First-principles data

Q: What does r2SCAN + transition-state theory with a kT/h prefactor give for a Si_3≡Si• centre near the interface of SiO₂ on Si₀.₇₅Ge₀.₂₅(001) strained to Si (0.8 Å into the Si0.75Ge0.25 from interface 2, total charge +1, reaction: Si-H → H in one of that atom's back bonds) (remark: one path at one site in one model; the products have a lower arrangement; the same calculation in HSE06 missed its lab check)?
A: The log10 of the backward rate constant in s⁻¹, including ZPE correction, at 125 °C is 10.1 and the log10 of the backward rate constant in s⁻¹, including ZPE correction, at 400 °C is 11.5.

Q: What does LAK with a full core hole on r2SCAN geometries give for an O atom (neighbours Ga at 1.85 Å (which has 4 O), In at 2.08 Å (6 O), In at 2.14 Å (5 O), In at 2.59 Å (5 O)) in amorphous oxide with a metal composition of In:Ga:Zn = 3:1:1 (non-defective cell, melt-quench realization 8, spectrum broadened by 1 eV, photon energies calibrated using the experimental ZnO peak) (remark: such values missed their lab check; a learned potential made the glass)?
A: The X-ray absorption onset E_onset at the O K edge (0.25 Mb criterion) is 532.36 eV, the absorption-weighted mean photon energy ⟨E⟩ at the O K edge from 528 to 548 eV is 538.36 eV, the energy of the 1st of 2 peaks in the oxygen K-edge X-ray absorption spectrum is 534.1 eV and the O K-edge XAS peak position (peak 2 of 2) is 537.3 eV.

Task: estimate the r2SCAN + T-matrix and Boltzmann transport result for a substitutional Cl atom in Si (q = +2, S = 1/2, no scattering by free electrons or holes) (remark: this method missed its lab check on dopants that give free carriers; leaves out scattering by the defect's spin or reorientation; rough, as an atom is too loosely held to be harmonic; its structure depends on the supercell's size).
Answer: κ_lat(300 K) at a defect concentration of 1×10¹⁷ cm⁻³ 162 W/(m K), κL at 300 K with 1 × 10¹⁸ defects/cm³ 152 W/(m K), phononic thermal conductivity at 300 K with 1 × 10¹⁹ defects per cubic centimetre 111 W/(m K) and κL at 300 K with 1 × 10²⁰ defects/cm³ 44.8 W/(m K)

Task: estimate the DFT-HSE06 result for a vacancy of Al in zinc-blende AlAs in F-43m (net spin 1 μB at charge -2 and 0 μB at charge -3) (remark: such energies were too low in their lab check).
Answer: vertical transition energy for radiative electron capture, initial charge state -2 0.37 eV, E_opt (vertical), electron photoionization to the conduction band from charge -3 1.00 eV, vertical luminescence energy for valence-band hole capture, initial defect charge -3 1.08 eV and vertical photoionization energy for hole emission from charge state -2 1.72 eV

Task: estimate the PBEsol on HSE06 geometries result for Ga on Al's site next to a vacancy of Al in wurtzite AlN in P63mc (charge -2, spin 1/2, about Cs symmetry, nucleus: N with 3 Al at 1.79 to 1.80 Å, 3.49 Å from the atom with the most spin) (remark: rough, as it's sensitive to the k-mesh).
Answer: ¹⁴N Fermi contact hyperfine constant 0.52 MHz and nitrogen-14 anisotropic hyperfine parameter (A∥ − a)/2 1.91 MHz

Q: What does rev-vdW-DF2 give for SiH₂Cl on the Si-terminated tetragonal MoSi₂(112) surface at an initial F coverage of 16.9 atoms/nm² (periodic surface cell of 1.24 square nanometres) (remark: the surface itself rearranges; the layer rearranges into a higher form than its reference, and a lower one may exist; the layer has a lower arrangement that the search missed; may include a further rebuilding of the surface)?
A: The total net Bader charge summed over the adsorbate atoms is 0.34 e, the Δφ on adsorption is -0.31 eV and the top harmonic vibrational frequency of the adsorbed species is 2193 cm⁻¹.

Q: What does DFT-r2SCAN give for O at an interstitial site near the interface between (001)-oriented silicon and its SiO₂ overlayer in model 2 (a-SiO₂, 5.7 Å from interface 2, bonding 1 O + 1 Si (charge 0) / 2 Si (charge -2)) (remark: one site in one model; a metastable level in HSE06; the same calculation in HSE06 missed its lab check)?
A: The 0/-1 trap level above the silicon valence band edge is 0.46 eV and the -1/-2 trap level above the silicon valence band edge is 0.08 eV.

Q: What does r2SCAN+rVV10 give for a C atom (bonded to 3 H and C; one of 3 alike) of intact adsorbed GaEt3 on clean GaAs(110) slab (adsorption density 0.74 nm⁻²) (remark: at best metastable, as a reacted form is lower)?
A: The shortest C–H bond is 1.09 angstrom, the longest C-H bond distance is 1.10 angstrom, the C-C bond distance is 1.53 angstrom and the vertical distance above the highest heavy atom of the adsorbate-free surface is 2.0 angstrom.

Q: What does PBEsol ΔSCF on r2SCAN+rVV10 geometries give for an F atom (in F4W; bonded to W; F-W 1.84 Å) of the adsorbed product of the step WF5* → WF4* + F* (earlier: WF6 dissociates at its bond to F) on pristine (1̄11) facet of m-HfO₂ (adsorption density 0.76 nm⁻²) (remark: its lab check passed, but had no case like this; the product may have lower forms)?
A: The F 1s core ionization energy (relative to the vacuum level of the surface with no adsorbate, calibrated using one experimental peak) is 691.06 eV.

Q: What does HSE06 ΔSCF on r2SCAN+rVV10 geometries give for a surface O atom (bonded to 2 Al, and to B of the adsorbate; 0.2 Å above the adsorbate-free surface's top heavy atom; one of 2 alike) beside reacted BCl3 (split into BCl2 (on Al and O) and Cl (on Al)) on bare a-Al₂O₃ surface (adsorption density 0.90 nm⁻²) (remark: its lab check passed, but had no case like this; one small patch, and a learned potential made the glass; other products may be lower)?
A: The O 1s core ionization energy (relative to the vacuum level of the surface with no adsorbate, calibrated using one experimental peak) is 538.09 eV and the O 1s core-level shift with respect to the substrate line is 1.27 eV.

Task: estimate the rev-vdW-DF2 result for Al(acac)I adsorbed on Al-terminated NiAl(100) (acac: acetylacetonate) (remark: this method missed its lab check).
Answer: formation energy relative to Al(s), CH₄(g), H₂O(g), HI(g) and H₂(g) -0.56 eV

Q: What does DFT-HSE06 give for C on Si's site next to a vacancy of Si in 3C-SiC in F-43m (3C polytype, charge -1, spin 3/2, about Cs symmetry, nucleus: Si with 4 C at 1.87 to 1.91 Å, 1.89 Å from the atom with the most spin, mean of 2 alike)?
A: The integrated spin magnetization in the atom's Voronoi volume is 0.008 electrons, the integrated s spin density inside the atomic PAW sphere is -0.004 electrons, the p-projected spin magnetization within the atom's PAW sphere is -0.008 electrons and the d contribution to the site's PAW-sphere spin magnetisation is 0.010 electrons.

Task: estimate the r2SCAN-D4/SMD//B3LYP-D4 result for acid hydrolysis of the Si–O bond in the SiO₂ cluster model SiF₃-OSi(OH)₃ by aqueous H₃O⁺ (etchant 1 mol dm⁻³, 1 additional explicit solvent water, associative mechanism) (remark: this method missed its lab check; the change with temperature is unreliable; a lower path may exist; with so few waters the barrier may be far off).
Answer: base-10 logarithm of the per-bond Eyring rate in s⁻¹ at 80 °C and an etchant concentration of 1 mol L⁻¹ -3.6 and base-10 logarithm of the per-bond Eyring rate in s⁻¹ at 160 °C and an etchant concentration of 1 mol L⁻¹ -2.2

Q: What does DFT-r2SCAN give for an O atom (bonded to 2 In and 1 Ga; 3.51 Å from the defect) at an O vacancy (charge +2; the missing O was bonded to 1 In and 2 Ga; nearest metals Ga at 2.1 Å, In at 2.3 Å, Ga at 2.4 Å, Ga at 3.0 Å and In at 3.5 Å) in a-InGaO (In:Ga = 1:1) (remark: such values missed their lab check; a learned potential made the glass)?
A: The oxygen-17 quadrupolar coupling C_Q is 5.25 MHz and the quadrupolar asymmetry parameter ηQ is 0.29.

Task: estimate the r2SCAN on HSE06 geometries result for N on O's site next to Nb on Zr's site in monoclinic ZrO2 in P21/c (charge -1, spin 1/2, on the O site with 4 Zr at a mean 2.21 Å, about C1 symmetry, nucleus: O with 3 Zr at 2.16 to 2.26 Å and 1 Nb at 2.20 Å, 2.2 Å from the atom with the most spin).
Answer: ¹⁷O quadrupole coupling constant -0.98 MHz and integrated spin magnetization in the atom's Voronoi volume 0.036 electrons

Task: estimate the harmonic transition-state theory on rev-vdW-DF2 result for adsorbed CH₃CH₂I → adsorbed C₂H₅ + adsorbed I on Ru(0001) bearing 1.9 adsorbed chd per nm² (1.59 nm² cell, chd: 1,3-cyclohexadiene) (remark: this method missed its lab check on clean surfaces' barriers; any barrier to entering the layer is left out; further bonds break past the saddle).
Answer: log10 of the reactive sticking probability at 300 °C, assuming no blocking by the layer 0.0

Q: What does HISS + one-dimensional multiphonon theory with HSE06 coupling give for B replacing Be in alpha-BeO (overall spin moment 0 μB when the defect charge is -3, 1 μB when it is -4, metastable arrangement when it is -3) (remark: the same atoms are lower as another defect; an unsure charge correction; the repulsion is overstated; such values missed their lab check badly, and real capture can be far faster)?
A: The electron capture cross section by direct multiphonon emission at 300 K for the defect in charge state -3 is 1.8e-23 cm².

Q: What does DFT-r2SCAN give for an O atom (bonded to 4 In; 3.95 Å from the defect) at interstitial H (charge -1; as H on metal; nearest metals In at 1.9 Å, In at 1.9 Å, Zn at 2.3 Å, In at 2.7 Å and Ga at 3.3 Å) in amorphous oxide with a metal composition of In:Ga:Zn = 3:2:1 (remark: such values missed their lab check; a learned potential made the glass; usually not the lowest form at this charge)?
A: The oxygen-17 quadrupolar coupling C_Q is 1.24 MHz and the quadrupolar asymmetry parameter ηQ is 0.69.

Task: estimate the r2SCAN+rVV10 result for an antiparallel bilayer of GaSe-type AlS on GaS in AbbA CbbC stacking (stacking sequence read from the bottom up, capital letters denote anions, lattice-matched by strain) (remark: not checked against measurements).
Answer: theoretical band gap 2.13 eV

Task: estimate the LAK on r2SCAN geometries result for an O atom (bonded to 4 In at 2.09 to 2.27 Å) in non-crystalline In₂O₃ (melt-quench model no. 5, without defects) (remark: such values missed their lab check; a learned potential made the glass).
Answer: oxygen-17 quadrupolar coupling C_Q 2.68 MHz

Task: estimate the LAK ΔSCF on r2SCAN geometries result for an O atom (of a hydroxyl; neighbours Ga at 2.03 Å (which has 3 O), Ga at 2.05 Å (5 O), Ga at 2.18 Å (5 O); H at 0.987 Å; 0.99 Å from the defect) at interstitial H (charge -1; as a hydroxyl; nearest metals Ga at 2.5 Å, Ga at 2.5 Å, Ga at 2.6 Å, Ga at 2.6 Å and Ga at 3.0 Å) in a-InGaO (In:Ga = 1:5) (remark: a learned potential made the glass; metals trap two of the electrons, and in HSE06 such forms are almost never as stable as charge +1; without the cell's charged background, about 0.2 eV higher per unit of positive charge).
Answer: EB(O 1s) − ⟨EB(O 1s, defect-free film)⟩ 1.43 eV

Task: estimate the r2SCAN+rVV10 result for one Sr atom on free-standing monolayer 1H-MoS2 with two neighbouring empty S columns (remark: not checked against measurements; assumes that the spin changes freely).
Answer: through-sheet diffusion barrier from where the atom lands 4.69 eV

Task: estimate the LAK with a full core hole on r2SCAN geometries result for an O atom (neighbours Ga at 1.84 Å (which has 4 O), Zn at 1.92 Å (4 O), In at 2.20 Å (6 O)) in amorphous oxide with a metal composition of In:Ga:Zn = 2:2:1 (non-defective cell, melt-quench realization 7, spectrum broadened by 1 eV, photon energies calibrated using the experimental ZnO peak) (remark: such values missed their lab check; a learned potential made the glass).
Answer: X-ray absorption onset E_onset at the O K edge (0.25 Mb criterion) 531.80 eV, absorption-weighted mean photon energy ⟨E⟩ at the O K edge from 528 to 548 eV 538.83 eV, energy of the 1st of 4 peaks in the oxygen K-edge X-ray absorption spectrum 533.5 eV, O K-edge XAS peak position (peak 2 of 4) 536.9 eV, energy of the 3rd of 4 peaks in the O K-edge XAS spectrum 539.2 eV and photon energy of the 4th of 4 absorption maxima at the oxygen K edge 547.1 eV

Q: What does r2SCAN ΔSCF on r2SCAN+rVV10 geometries give for a C atom (bonded to 3 H and C; 3.5 Å above the adsorbate-free surface's top heavy atom; one of 3 alike) of intact adsorbed Si(OEt)4 on bare β-Si₃N₄ (0001) surface (adsorption density 0.67 nm⁻²) (remark: not checked against measurements; the surface is metastable, as it has a lower form; partly dissociated, with a bond stretched by over 18%)?
A: The C 1s core-level shift (CLS) relative to C bonded to 3 H and C in gas-phase Si(OEt)4 is 0.39 eV, the initial-state part of the C 1s shift (relative to C bonded to 3 H and C in gaseous Si(OEt)4) is 1.23 eV and the final-state (screening) part of the C 1s shift (relative to C bonded to 3 H and C in gaseous Si(OEt)4) is -0.84 eV.